Simulation summary

According to LAK ΔSCF on r²SCAN geometries, an O atom (of a hydroxyl; neighbours Ga at 1.96 Å (which has 4 O), In at 2.23 Å (5 O), Zn at 2.25 Å (4 O); H at 0.969 Å; 0.97 Å from the defect) at interstitial H (charge -1; as a hydroxyl; nearest metals Ga at 2.4 Å, Zn at 2.6 Å, In at 2.6 Å, Ga at 3.0 Å and Ga at 3.1 Å) in low-density amorphous InGaZnO₄ (4.75 g/cm³) (remark: a learned potential made the glass; metals trap two of the electrons, and in HSE06 such forms are almost never as stable as charge +1; includes a lasting rearrangement of the glass; without the cell's charged background, about 0.2 eV higher per unit of positive charge) has a core-electron binding energy shift ΔCEBE of O 1s from the O mean in the defect-free film of 1.98 eV.